Calculated properties

compound, space group, case, method, remark, result
"a 4-atom Sb cluster on θ-TaN(0001), with a full layer of NH in the places of the next N", -, "lowest form found, unreacted with the surface", r2SCAN+rVV10, this method missed its lab check; the program warned about an electronic state; the slab's magnetism may be an artefact; an idealized termination, binding energy per atom against isolated adatoms (positive if bound) 1.53 eV; energy to detach one atom as an isolated adatom 2.76 eV; binding energy per atom against free atoms (positive if bound) 2.43 eV; energy to split into adsorbed clusters of 2 and 2 atoms 2.98 eV
gaseous AlMe2(iPr-amd), -, "name: (N,N'-diisopropylacetamidinato)dimethylaluminium", binary-encounter-Bethe (BEB) theory on Hartree-Fock orbitals with an ωB97M-V threshold, this method missed its lab check, peak total electron-impact ionization cross section 32.6 Å²
bare AlN(10-10), -, "ordered monolayer of the phosphonic acid C10H6F17O3P (R-PO(OH)2 → RPO3H* + H*, R = 1H,1H,2H,2H-perfluorodecyl, H* on a surface anion)", optB88-vdW on rev-vdW-DF2 geometries, "not checked against measurements; a small difference, which magnifies errors; at one density or more, protons moved, so the layer isn't quite the equation's product", "reaction energy per added molecule (on going from 2.16 to 2.59 per nm², negative if favourable) -6.8 eV; reaction energy per added molecule (on going from 2.59 to 3.24 per nm², negative if favourable) -9.2 eV"
amorphous silicon oxycarbide with 9% C and no H (modelled as Si42C10O64), -, "reaction Si-C + HCl → Si-Cl + H-C of one molecule with one Si-C bond, at one 1.88 Å bond picked for a low transition state, with the attacked Si bonded to 2 O and 2 C, and the leaving C to 4 Si at angles of 87°, 109° and 139° to the bond, with the molecule beside it, before it reacts", r2SCAN+rVV10, the glass is a bond-switching model, Bader charge of the attacked Si 3.02 e; Bader charge of the leaving C -2.75 e; Bader charge of the molecule's Cl -0.36 e; Bader charge of the transferred H 0.35 e
α-cristobalite SiO2(101) surface with 4.9 single silanol groups per nm², -, "band of the bend of OH bonded to Si and Sn (one mode per cell) at the reacting site after the step Sn-O-H* + HfCl4 → Sn-O-HfCl3* + HCl (earlier: SnCl4 binds at O-H and loses Cl as HCl, then H2O replaces the grafted group's Cl with OH, releasing HCl (three times)), A_cell = 1.6 nm²", r2SCAN+rVV10, not checked against measurements; the product may have lower forms, "infrared intensity (per cell, field normal to the surface) 100 km/mol"
the reaction SiI3CH3* → CH3* + SiI3* on Si-terminated ZrSi2(021) (axes c < a < b), -, -, rev-vdW-DF2, not checked against measurements, reaction energy (each species adsorbed separately) -1.17 eV
GaAs, F-43m, "interstitial F at the perfect screw dislocation, Burgers vector 1/2⟨110⟩, line along ⟨110⟩, core structure: glide set, reconstructed with a double period, one defect per 16.0 Å of line", r²SCAN, -, "distance from F to its nearest atom (in the bulk, charge -1) 2.30 Å; Löwdin charge of F (in the bulk, charge -1) -0.52 e"
cubic BN, -, "defect pair of the H interstitial and B-site Mg, charge -2, Cs symmetry, atom: the defect's H, with 1 B and 1 Mg as neighbours", r²SCAN, -, "on-site force constant (stiffest axis, with all other atoms held) 28.6 eV/Å²; on-site force constant (middle axis, with all other atoms held) 16.5 eV/Å²; on-site force constant (softest axis, with all other atoms held) 10.9 eV/Å²; harmonic zero-point energy with H less that with D 118 meV"
gas-phase silylation Co(Me-amd)2 + SiH4 → Co(Me-amd)(SiH3) + HMe-amd, -, "HMe-amd: N,N'-dimethylacetamidine, Me-amd: N,N'-dimethylacetamidinate", PW6B95-D3(BJ)//ωB97X-D3(BJ), not checked against measurements; the saddle lies below the separated products, "activation enthalpy at 298 K (from separated reactants, quartet path) 83.1 kJ/mol"
Cl-terminated Si(100)-(2×1) (one Cl per dimer atom), -, "one impact of a neutral 50 eV Ar atom, incident at 55° from the normal, on a line that passes 0.91 Å from Cl 1.9 Å above the top and 1.65 Å from Si 1.2 Å below the top, slab at 0 K, depths below the host's highest atom, negative above it", r2SCAN molecular dynamics, "one trajectory, not a mean", kinetic energy of the projectile (at 344.4 fs) 3.07 eV
6L MoS2 with layer sequence AbA–BcB–AbA–CaC–AbA–BcB (bottom to top), -, "site letters run upward through the stack, cations lowercase and anions uppercase", r2SCAN+rVV10, not checked against measurements, share of the conduction band minimum on layer 5 from the bottom 0.00 %; share of the conduction band minimum on layer 6 from the bottom 0.00 %
O diffusion along the coincidence interface of Mo(110) with N-terminated WC-type TaN(0001), -, "15:14 heterointerface supercell, azimuthal angle 0.4°, misfit strain of 1.4% and -0.7% accommodated in TaN", r²SCAN, this method missed its lab check; an idealized interface, energy of the substitutional O above the most stable state of O there 0.92 eV
reaction Cu(hfac)2* + H* → Cu(hfac)* + Hhfac* on Al/Cu-terminated θ-CuAl2(101), -, "Hhfac: hexafluoroacetylacetone (enol), hfac: hexafluoroacetylacetonate", r2SCAN+rVV10//rev-vdW-DF2, "the same calculation in rev-vdW-DF2 missed its lab check; a bond is so stretched that an adsorbate may be little more than its pieces; the barrier may be far too high, as the path may not begin at the reactant's lowest pose; only an estimate, as no saddle converged", activation barrier from the separately adsorbed reactants 1.60 eV
sapphire (Al2O3), -, "defect pair of O-site F and Al-site C, charge +3, spin 1/2, about C1 symmetry, nucleus: O with 4 Al at 1.87 to 2.06 Å, 2.43 Å from the atom with the most spin", HSE, -, isotropic ¹⁷O hyperfine coupling a -23.6 MHz; axial ¹⁷O hyperfine coupling b (A∥ = a + 2b) -28.6 MHz; net spin on the atom (in its Voronoi cell) 0.165 electrons; net s spin on the atom (in its PAW sphere) 0.004 electrons; net p spin on the atom (in its PAW sphere) 0.146 electrons
a shorted capacitor of polar (Pca21) Hf0.5Zr0.5O2 (001) between Ti-ended TiN(111) electrodes, -, "8 cation planes thick, ordered alloy, at +1% biaxial strain, rock-salt TiN strained to fit the film, abrupt single-domain model, polarization counted from cubic fluorite, at the interface that the polarization points away from", r2SCAN+rVV10, not checked against measurements, areal density of contacts from the film's Hf to the electrode's Ti 13.6 per nm²; shortest length of contacts from the film's Hf to the electrode's Ti 2.96 Å; mean length of contacts from the film's Hf to the electrode's Ti 3.48 Å
an O vacancy with 2 N in place of 2 O beside it near the interface of amorphous HfO2 on amorphous SiO2, -, 1.2 Å into the amorphous HfO2 from interface 1, HISS, one site in one model; a metastable level in HSE06; involves a charge at which two N have bonded as N2 or its anion; the defect moves or rebonds away from this site; a nearby site is lower; a lower state of another sort isn't counted; includes a wider rearrangement of the stack; an unsure charge correction; the same calculation in HSE06 missed its lab check, transition level above valence band of amorphous HfO2 (+5/+4) 3.06 eV
the reactant complex of the gas-phase protolysis Ta(NH2)2Cl3 + NH3 → Ta(NH2)3Cl2 + HCl, -, singlet, PW6B95-D3(BJ)//ωB97X-D3(BJ), not checked against measurements, enthalpy at 298 K relative to the separated reactants -95.3 kJ/mol
H2O* dissociation to OH* and H* on the PhEt-covered Mo(110) surface (1.7 PhEt/nm²), -, "1.75 nm² cell, PhEt: ethylbenzene", harmonic transition-state theory on RPBE//rev-vdW-DF2, the search may have missed a lower arrangement of the layer; any barrier to entering the layer is left out, "log10 of the reaction probability per collision from the gas (300 °C, if the layer doesn't block it) -7.2"
rock-salt TaC, Fm-3m, "In migration by the vacancy mechanism, path: the lowest for long-range travel, on Ta's site, paired with a vacancy of Ta", r²SCAN, not checked against measurements, migration barrier 5.24 eV
bare Ir(111), -, "ordered monolayer of the amine C4H11N (R-NH2 → RNH2*, R = butyl), 3.93 molecules per nm², 1 per cell", r2SCAN+rVV10 on rev-vdW-DF2 geometries, not checked against measurements, work function of the uncoated surface 5.63 eV
amorphous form of Ga2O3, -, "Ga atom (bonded to 4 O; 3.98 Å from the defect) at interstitial H (charge -1; as H on metal; nearest metals Ga at 1.6 Å, Ga at 2.0 Å, Ga at 3.1 Å, Ga at 3.6 Å and Ga at 3.6 Å)", HSE06 on r2SCAN geometries, such values missed their lab check; a learned potential made the glass; usually not the lowest form at this charge, quadrupole coupling C_Q of ⁷¹Ga -12.1 MHz
H2O on Al/Rh-terminated RhAl(110) with 8.9 preadsorbed O atoms/nm², -, lateral cell area: 1.01 nm², rev-vdW-DF2, the surface itself rearranges; may include a further rebuilding of the surface, net Bader charge on the adsorbate 0.00 e; work function change on adsorption -0.61 eV; highest harmonic wavenumber of the adsorbate 3509 cm-1
SiC, P63mc, "interstitial O at the C core of the Frank partial of vacancy type, 4H polytype, Burgers vector 1/4[0001], line along ⟨11-20⟩, fault plane (0001), lowest core structure found, one defect per 12.3 Å of line", HSE06 on r2SCAN geometries, "the same calculation in r2SCAN missed its lab check in Si; the clean core has a lower form, which was corrected for", "binding energy to the dislocation (positive if they attract, Fermi level at mid-gap, charge +1 at the core and 0 in the bulk) 4.29 eV; binding energy to the dislocation (positive if they attract, charge 0) 4.17 eV"
Sn at the Σ11 (113)[1-10] symmetric tilt grain boundary in fcc Rh, -, solute coverage 1.19 atoms/nm², RPBE, the same calculation in r2SCAN missed its lab check, segregation energy from its most stable site in bulk Rh (negative if bound) (most stable site) -0.27 eV